When YZrF7 (P21) is calculated with DFT-HSE06, the high-frequency dielectric constant is 2.14, the refractive index is 1.46, the double refraction is 0.011, the sub-bandgap reflectance is 0.035 and the electronic dipole polarizability is 9.17 Å³ per formula unit.

We ran DFT-HSE06 on Mg4MnTe4S (I-4) and found that its high-frequency dielectric constant is 5.01, its refractive index is 2.24, its double refraction is 0.002, its sub-bandgap reflectance is 0.146 and its electronic dipole polarizability is 41.6 Å³ per formula unit.

When KTi2F7 (P2/m) is calculated with DFT-HSE06, the high-frequency dielectric constant is 2.35, the refractive index is 1.53, the double refraction is 0.032, the sub-bandgap reflectance is 0.044 and the electronic dipole polarizability is 9.84 Å³ per formula unit.

When cubic potassium antimonide is calculated with r2SCAN and r2SCAN+rVV10, the high-frequency dielectric constant is 5.82, the ionic part of the relative permittivity is 8.43, the refractive index is 2.41, the double refraction is 0.000, the sub-bandgap reflectance is 0.171 and the electronic dipole polarizability is 21.7 Å³ per formula unit.

When bismuth trisulfide (Bi2S3) (C2/m) is calculated with r2SCAN and r2SCAN+rVV10, the high-frequency dielectric constant is 10.5, the ionic part of the relative permittivity is 37.1, the refractive index is 3.24, the double refraction is 0.749, the sub-bandgap reflectance is 0.279 and the electronic dipole polarizability is 24.5 Å³ per formula unit. In experiments on Bi2S3 (orthorhombic, Pnma), the electronic permittivity is 10.9.

We ran DFT-r2SCAN on AgCuSc2O4 (P-6m2) and found that its high-frequency dielectric constant is 5.46, its ionic part of the relative permittivity is 6.89, its refractive index is 2.34, its double refraction is 0.128, its sub-bandgap reflectance is 0.161 and its electronic dipole polarizability is 15.1 Å³ per formula unit.

When Ca2BiNbO6 (Cmc21) is calculated with DFT-HSE06, the high-frequency dielectric constant is 3.63, the refractive index is 1.90, the double refraction is 0.140, the sub-bandgap reflectance is 0.097 and the electronic dipole polarizability is 17.2 Å³ per formula unit.

When NaTbSe2 (R-3m) is calculated with DFT-HSE06, the high-frequency dielectric constant is 5.40, the refractive index is 2.32, the double refraction is 0.275, the sub-bandgap reflectance is 0.159 and the electronic dipole polarizability is 14.3 Å³ per formula unit.

We ran DFT-HSE06 on Rb2KScF6 (I4/m) and found that its high-frequency dielectric constant is 2.00, its refractive index is 1.42, its double refraction is 0.006, its sub-bandgap reflectance is 0.030 and its electronic dipole polarizability is 10.9 Å³ per formula unit.

When silicon monotelluride (SiTe) (C2) is calculated with r2SCAN and r2SCAN+rVV10, the high-frequency dielectric constant is 10.4, the ionic part of the relative permittivity is 2.20, the refractive index is 3.22, the double refraction is 0.839, the sub-bandgap reflectance is 0.277 and the electronic dipole polarizability is 11.2 Å³ per formula unit.

We ran r2SCAN+U and HSE06 on cubic lanthanum chromium oxide and found that its high-frequency dielectric constant is 5.16, its ionic part of the relative permittivity is 56.5, its refractive index is 2.27, its double refraction is 0.000, its sub-bandgap reflectance is 0.151 and its electronic dipole polarizability is 8.07 Å³ per formula unit.

When Ba2ZnN2 (I4/mmm) is calculated with DFT-HSE06, the high-frequency dielectric constant is 5.66, the refractive index is 2.38, the double refraction is 0.494, the sub-bandgap reflectance is 0.167 and the electronic dipole polarizability is 16.3 Å³ per formula unit.

We ran DFT-HSE06 on Dy3Si2O6Cl5 (C2/m) and found that its high-frequency dielectric constant is 2.94, its refractive index is 1.71, its double refraction is 0.046, its sub-bandgap reflectance is 0.069 and its electronic dipole polarizability is 29.0 Å³ per formula unit.

When CsLi(NH2)2 (P6222) is calculated with DFT-r2SCAN, the high-frequency dielectric constant is 2.88, the ionic part of the relative permittivity is 9.26, the refractive index is 1.70, the double refraction is 0.060, the sub-bandgap reflectance is 0.067 and the electronic dipole polarizability is 8.81 Å³ per formula unit.

We ran DFT-r2SCAN on double perovskite Sr2CaTeO6 and found that its high-frequency dielectric constant is 3.44, its ionic part of the relative permittivity is 9.58, its refractive index is 1.85, its double refraction is 0.010, its sub-bandgap reflectance is 0.089 and its electronic dipole polarizability is 14.9 Å³ per formula unit.

When BaCaMn2O5 (P4/mmm) is calculated with r2SCAN+U and HSE06, the high-frequency dielectric constant is 4.95, the ionic part of the relative permittivity is 12.1, the refractive index is 2.22, the double refraction is 0.179, the sub-bandgap reflectance is 0.144 and the electronic dipole polarizability is 15.2 Å³ per formula unit.

We ran DFT-r2SCAN on Ba(NH3)(BH4)2 (Pnma) and found that its high-frequency dielectric constant is 2.63, its ionic part of the relative permittivity is 3.38, its refractive index is 1.62, its double refraction is 0.013, its sub-bandgap reflectance is 0.056 and its electronic dipole polarizability is 12.3 Å³ per formula unit.

We ran DFT-r2SCAN on xenotime YPO4 (I41/amd) and found that its high-frequency dielectric constant is 3.12, its ionic part of the relative permittivity is 5.48, its refractive index is 1.77, its double refraction is 0.101, its sub-bandgap reflectance is 0.077 and its electronic dipole polarizability is 7.09 Å³ per formula unit. Experiment gives it a refractive index of 1.72 and a size of the birefringence of 0.096 (xenotime).

We ran DFT-r2SCAN on Pb2NbO2(SeO3)2Cl (P21) and found that its high-frequency dielectric constant is 4.23, its ionic part of the relative permittivity is 18.8, its refractive index is 2.06, its double refraction is 0.201, its sub-bandgap reflectance is 0.120 and its electronic dipole polarizability is 29.1 Å³ per formula unit.

We ran DFT-HSE06 on Ba2In2O5 (Pmm2) and found that its high-frequency dielectric constant is 4.06, its refractive index is 2.01, its double refraction is 0.119, its sub-bandgap reflectance is 0.113 and its electronic dipole polarizability is 18.2 Å³ per formula unit.

When Ba3SrSi2O8 (P-3m1) is calculated with DFT-HSE06, the high-frequency dielectric constant is 3.13, the refractive index is 1.77, the double refraction is 0.047, the sub-bandgap reflectance is 0.077 and the electronic dipole polarizability is 22.3 Å³ per formula unit.

We ran DFT-HSE06 on cubic pyrochlore silver antimonate and found that its high-frequency dielectric constant is 3.90, its refractive index is 1.98, its double refraction is 0.000, its sub-bandgap reflectance is 0.107 and its electronic dipole polarizability is 7.98 Å³ per formula unit.

We ran r2SCAN+rVV10 and HSE06 on CoC4N2H4Cl2 (Cmmm) (remark: has imaginary modes) and found that its high-frequency dielectric constant is 3.26, its ionic part of the relative permittivity is 1.09, its refractive index is 1.81, its double refraction is 0.198, its sub-bandgap reflectance is 0.082 and its electronic dipole polarizability is 15.0 Å³ per formula unit.

When RbPrSe2 (R-3m) is calculated with DFT-HSE06, the high-frequency dielectric constant is 4.86, the refractive index is 2.21, the double refraction is 0.269, the sub-bandgap reflectance is 0.141 and the electronic dipole polarizability is 17.6 Å³ per formula unit.